Calculated properties

1. V2CO (R-3m), ε_biax = +2% in the (0001) plane, all other strains zero: GGA-PBEsol average nearest-neighbor distance 2.064 Å, shortest C–neighbor distance in the first coordination shell 2.009 Å, first-shell C bond distance (max.) 2.009 Å
2. MoPtSe2Te2, 2D slab, keeping the ZrPtSe2Te2 lattice: GGA-PBEsol magnetic moment per atom 0.08 μB/atom